formula & symmetry & case & method & remark & result \\
\hline
gaseous BBr3(SMe2) & - & name: tribromo(dimethyl sulfide)boron & ωB97X-D3(BJ) & - & zero-point energy 2.318 eV \\
OH/H-terminated Ge(100)-(2×1) (one of each per dimer, all OH on the same side of the dimer row) & - & band of the skeletal bend at Hf bonded to three N and O (mixed with the torsion of CH3 bonded to N; skeletal bend at N bonded to two C and Hf; one mode per cell) at the reacting site after the step O-H* + Hf(NMe2)4 → O-Hf(NMe2)3* + HNMe2, lateral cell size 1.3 nm² & r2SCAN+rVV10 & the product may have lower forms & share of the named motion in the band 21 % \\
amorphous Ta2O5 with 4.7 OH per nm² & - & reaction O-H* + RuCp2 → O-Ru(C5H5)* + CpH (RuCp2 = bis(cyclopentadienyl)ruthenium), 1.27 nm² cell & rev-vdW-DF2//r2SCAN+rVV10 & r2SCAN+rVV10 missed its lab check on barriers; one patch of a glass that a learned potential made; the slab has a lower form & activation barrier (from the adsorbed state) 1.34 eV; transition-state energy (relative to the separated reactants) 0.38 eV \\
Al3Ti & I4/mmm & (103) surface, outer planes as cut: Ti/Al/Al/Al at depths of 0.0/0.6/1.1/1.7 Å, axes: 3.8 × 3.8 × 8.6 Å & optB88-vdW//rev-vdW-DF2 & not checked against measurements & work function 3.54 eV \\